First-principles data

Calculations on CsRbIrCl4Br2 (I-4m2, No. 119) ((001) in-plane biaxial strain of +1.2%) with MACE-MPA-0 (machine-learned potential) yield an E(ε) − E(0) of 0.513 meV/atom and a direction-averaged in-plane stress σip (positive for tension) of 0.200 GPa.
With PET-MAD-S 1.6 (machine-learned potential), we obtain for Zr4NbCN4 (R3m, No. 160) ((0001) in-plane biaxial strain of +2.4%) an E(ε) − E(0) of 17.00 meV/atom and a direction-averaged in-plane stress σip (positive for tension) of 9.482 GPa.